Within GGA-PBEsol, CdSn2Se2Te (C2) (C2 atomic arrangement with 50% mixed pairs) is found to have a DOS within ~0.4 eV of E_F of 0.169 states/eV per atom and a relative energy E_rel (reference: Imm2 ordering) of -0.913 meV atom⁻¹.

Within GGA-PBE, Pb3CdSn2Te6 (Amm2) (-2% (100) biaxial strain) (remark: doubtful) is found to have a DOS within ~0.4 eV of E_F of 0.116 states/eV per atom.